Computed values

Pt3NiTa4Si4 in P-43m, cubic | DFT (PBEsol) (remark: doubtful: the cell and its end members may not have kept one structure) | mixing energy relative to TaPtSi and TaNiSi in the F-43m structure -19.23 meV atom⁻¹